trigonal HgCd5Te6 (P31m) by PET-OMat-S (machine-learned potential) => softest optical mode frequency at q = 0 (negative if unstable) 25.79 cm^-1, isotropic average of the lattice thermal conductivity tensor at 300 K 1.767 W m-1 K-1, basal-plane (⊥ c) lattice thermal conductivity at T = 300 K 1.699 W m-1 K-1, κL along the c axis at 300 K 1.903 W m-1 K-1, orientation-averaged phonon thermal conductivity at 300 K for isotopically pure material 1.775 W m-1 K-1
orthorhombic PtRb2Se2 (Immm), under biaxial strain of +3.6% in the (100) plane by HSE06 => softest optical mode frequency at q = 0 (negative if unstable) 41.42 cm^-1
tetragonal HgZr2ScN (P4/mmm) by PET-OMat-S (machine-learned potential) => softest optical mode frequency at q = 0 (negative if unstable) 102.7 cm^-1
tetragonal CuLa2 (I4/mcm) by PET-OMat-S (machine-learned potential) => softest optical mode frequency at q = 0 (negative if unstable) 27.48 cm^-1
hexagonal PbHf2N (P6_3/mmc) by PBEsol => softest optical mode frequency at q = 0 (negative if unstable) 44.27 cm^-1
ReO3-type WO3, under biaxial strain of +1.2% in the (111) plane by HSE06 => softest optical mode frequency at q = 0 (negative if unstable) -356.2 cm^-1
rhombohedral LuFClI (R3m), with the lattice vectors of LaFClI by rVV10 => softest optical mode frequency at q = 0 (negative if unstable) 34.31 cm^-1
monoclinic MgCa2S3 (Cc) by MACE-MPA-0 (machine-learned potential) => softest optical mode frequency at q = 0 (negative if unstable) 58.37 cm^-1
B2Al3P3Sb2 (R3m) by r2SCAN => softest optical mode frequency at q = 0 (negative if unstable) 46.99 cm^-1
trigonal SnGe8Si3 (P3m1) by PBEsol => softest optical mode frequency at q = 0 (negative if unstable) 38.41 cm^-1
Mn2GaB6 (R-3m) by PET-OMat-S (machine-learned potential) => softest optical mode frequency at q = 0 (negative if unstable) 86.38 cm^-1
tetragonal Ru3Ti2Zr (P4/mmm) by PBEsol => softest optical mode frequency at q = 0 (negative if unstable) 99.90 cm^-1, basal-plane resistivity due to electron-phonon scattering at 300 K 6.821 μΩ cm, c-axis resistivity due to electron-phonon scattering at 300 K 8.094 μΩ cm, electron-phonon coupling strength λ 0.168, electron mean free path at 300 K 26.28 nm
rhombohedral Cu4SrP2 (R-3m) by HSE06 => softest optical mode frequency at q = 0 (negative if unstable) 72.14 cm^-1
orthorhombic SnPt2Y2 (Immm) by MACE-MPA-0 (machine-learned potential) => softest optical mode frequency at q = 0 (negative if unstable) 42.22 cm^-1
ScInBiO2 (I4mm), -1.2% biaxial strain in the (001) plane by r2SCAN => softest optical mode frequency at q = 0 (negative if unstable) -25.91 cm^-1
Ga4AlN5 (I-4m2), at 4 GPa by PBEsol => softest optical mode frequency at q = 0 (negative if unstable) 131.2 cm^-1, isotropic average of the lattice thermal conductivity tensor at 300 K 119.2 W m-1 K-1, basal-plane (⊥ c) lattice thermal conductivity at T = 300 K 137.4 W m-1 K-1, orientation-averaged phonon thermal conductivity at 300 K for isotopically pure material 134.4 W m-1 K-1